DFT results

With r2SCAN, we obtain for S substituting for I (S_I) in ordered Rb₀.₅K₀.₅Br₀.₅I₀.₅ (P4/mmm, no. 123) (on 1 of 8 sublattice sites) a substitutional energy of 2.6 eV.
Calculations on Ga substituting for N (Ga_N) in CuBC₄N₄ (copper(I) tetracyanoborate) (P4̄3m, no. 215) (on 1 of 16 sublattice sites) with PET-OMat-S (machine-learned potential) yield a substitutional energy of 4.6 eV.
With PBEsol, we obtain for Sc substituting for Ti (Sc_Ti) (site 1 of 2) in ordered TiTa₀.₅Nb₀.₅C₂ (P4mm, no. 99) (on 1 of 8 sublattice sites) a substitutional energy of 0.6 eV.
With r²SCAN+D3(BJ)+SOC, we obtain for Sn substituting for Mg (Sn_Mg) in ordered Mg₀.₅Zn₀.₅La₂ (P4/mmm, no. 123) (on 1 of 4 sublattice sites) a substitutional energy of -1.4 eV.
Calculations on vanadium substituting for Ti in Ti₂NbAl₉ (I4/mmm, no. 139) (on 1 of 8 sublattice sites) with PBEsol (remark: doubtful: it relaxed to a cell whose proportions differ from the given one's by over 8%) yield a substitutional energy of 0.6 eV.
With r²SCAN+rVV10, we obtain for In substituting for Al (In_Al) in ordered Ga₀.₇₅Al₀.₂₅P (C222₁, no. 20) (on 1 of 8 sublattice sites) a substitutional energy of 0.9 eV.
With vdW-DF-cx, we obtain for Nb substituting for Ta (Nb_Ta) in TaO₂ (tantalum dioxide) (I4₁/a, no. 88) (on 1 of 8 sublattice sites) (remark: doubtful: it includes the strain energy of another functional's geometry) a substitutional energy of 0.1 eV.
Calculations on Br substituting for Se (Br_Se) in a sheet of ordered PdTeSe₀.₅S₀.₅ (on 1 of 4 sublattice sites) with r²SCAN+D3(BJ) yield a substitutional energy of -0.1 eV.